Simulation summary

CaLa2InO (P4/mmm), neutral vacant oxygen site (VO), 30-atom cell, from the pure elements; r2SCAN+D3(BJ); formation energy 7.18 eV
Zn3STe2 (P6_3mc), neutral sulfur-on-tellurium antisite (STe) (site 1 of 2), 36-atom cell, from the pure elements; LDA (remark: doubtful: it includes the strain energy of another functional's geometry); formation energy -0.92 eV
Sn2HfF8, neutral vacant fluorine site (VF) (site 3 of 3) in a sheet, 33-atom cell, from the pure elements; vdW-DF-C09 (remark: doubtful: it includes the strain energy of another functional's geometry); formation energy 4.99 eV
CaPtPdAl2 (P4/nmm), neutral aluminum-on-platinum antisite (AlPt), 40-atom cell, from the pure elements; PET-OMat-S (machine-learned potential); formation energy 2.45 eV
Co2NiCu (P3m1), neutral vacant copper site (VCu), 36-atom cell, from the pure elements; PBEsol; formation energy 1.38 eV
Ti3GaN2 (P6_3/mmc), neutral boron interstitial (B(i)), 48-atom cell, from the pure elements; LDA (remark: doubtful: it includes the strain energy of another functional's geometry); formation energy 1.29 eV
Sc3PTe (P-1), neutral Sc vacancy (site 1 of 3), 30-atom cell, from the pure elements; MACE-MPA-0 (machine-learned potential); formation energy 1.42 eV
CuBiSeTe, neutral selenium-on-tellurium antisite (SeTe) in a sheet, 32-atom cell, from the pure elements; HSE06 (remark: doubtful: it includes the strain energy of another functional's geometry); formation energy -0.23 eV
Mn3AuN (Pm-3m), neutral vacant nitrogen site (VN), 35-atom cell, from the pure elements; r2SCAN+rVV10 (remark: not the ground state; doubtful: it includes the strain energy of another functional's geometry); formation energy 2.75 eV
InSbCl6 (P312), neutral vacant chlorine site (VCl), 24-atom cell, from the pure elements; HSE06+D3(BJ) (remark: doubtful: it includes the strain energy of another functional's geometry); formation energy 2.81 eV
Pd4NiCuSn2 (Pmmm), neutral palladium-on-tin antisite (PdSn), 32-atom cell, from the pure elements; PET-OMAD-S (machine-learned potential); formation energy 1.16 eV
ordered Zr0.5Ti1.5N (Amm2), neutral titanium-on-zirconium antisite (TiZr), 24-atom cell, from the pure elements; r2SCAN+D3(BJ)-ATM+SOC; formation energy -0.14 eV
In2Se (P6_3/mmc), neutral vacant indium site (VIn), 24-atom cell, In-rich; HSE06 (remark: doubtful: it includes the strain energy of another functional's geometry); formation energy -0.28 eV
CaLa5S8 (I-4), neutral vacant sulfur site (VS) (site 1 of 2), 28-atom cell, from the pure elements; r2SCAN+SOC (remark: doubtful: it includes the strain energy of another functional's geometry); formation energy 4.51 eV
Sc6As3SeS2 (C2/m), neutral Sc-on-As antisite (site 2 of 2), 36-atom cell, from the pure elements; r2SCAN; formation energy 5.93 eV
chalcopyrite CuTlS2, neutral thallium-on-sulfur antisite (TlS), 32-atom cell, from the pure elements; r2SCAN+D3(BJ); formation energy 1.09 eV
ordered Hf0.5Zr0.5AuGe2 (P4mm), neutral gold-on-hafnium antisite (AuHf), 32-atom cell, from the pure elements; r2SCAN+SOC (remark: doubtful: it includes the strain energy of another functional's geometry); formation energy 3.20 eV
In4AlSb5 (I-4), neutral Al vacancy, 40-atom cell, from the pure elements; r2SCAN-L (remark: doubtful: it includes the strain energy of another functional's geometry); formation energy 2.43 eV
Sr4RuFe3O12 (P4/mmm), neutral O interstitial, 40-atom cell, from the pure elements; optPBE-vdW (remark: doubtful: it includes the strain energy of another functional's geometry); formation energy 3.08 eV
Sc3Co2Zn3 (P-62m), neutral zinc self-interstitial (Zn(i)), 24-atom cell, from the pure elements; r2SCAN; formation energy -0.07 eV
WTi8CrC10 (C2/m), neutral tungsten-on-titanium antisite (WTi) (site 2 of 4), 40-atom cell, from the pure elements; HSE06 (remark: doubtful: it includes the strain energy of another functional's geometry); formation energy 1.46 eV
YNi2In (P6_3/mmc), neutral yttrium-on-indium antisite (YIn), 32-atom cell, from the pure elements; MACE-MPA-0 (machine-learned potential); formation energy 0.28 eV
CsAgCl3 (I4/mmm), neutral vacant silver site (VAg) (6-fold site), 40-atom cell, from the pure elements; HSE06 (remark: doubtful: it includes the strain energy of another functional's geometry); formation energy 1.77 eV
CsCuZnSe2 (Cmme), neutral copper self-interstitial (Cu(i)), 30-atom cell, from the pure elements; HSE06 (remark: doubtful: it includes the strain energy of another functional's geometry); formation energy 2.03 eV
W3MoSSe7 (Pm), neutral Se vacancy (site 3 of 7), 24-atom cell, from the pure elements; SevenNet-0 (machine-learned potential) (remark: doubtful: it includes the strain energy of another functional's geometry); formation energy 2.67 eV
Pd3Sn2S2 (I2_13), neutral tin-on-sulfur antisite (SnS), 28-atom cell, from the pure elements; PBEsol; formation energy 0.55 eV
CsKZnSn (P21/m), neutral Sn-on-Zn antisite, 32-atom cell, from the pure elements; PET-OMat-S+D3(BJ) (machine-learned potential); formation energy 0.20 eV
Sr2Ti2O5 (P4/mmm), neutral carbon interstitial (C(i)), 36-atom cell, from the pure elements; r2SCAN; formation energy 0.80 eV
Mo3Rh5 (Amm2), neutral vacant rhodium site (VRh) (site 3 of 3), 32-atom cell, Rh-rich; SevenNet-l3i5 (machine-learned potential); formation energy 2.20 eV
Ti3Si5C8 (Pm), neutral C vacancy (site 6 of 8), 32-atom cell, from the pure elements; HSE06 (remark: doubtful: it includes the strain energy of another functional's geometry); formation energy 2.24 eV
TaFePt2 (P4/mmm), neutral vacant tantalum site (VTa), 32-atom cell, from the pure elements; PBEsol; formation energy 2.29 eV
Ca2Ag4Zn3Al (P-4m2), neutral vacant zinc site (VZn) (5-fold site), 30-atom cell, from the pure elements; PBEsol (remark: doubtful: it relaxed to a cell whose proportions differ from the given one's by over 8%); formation energy 0.84 eV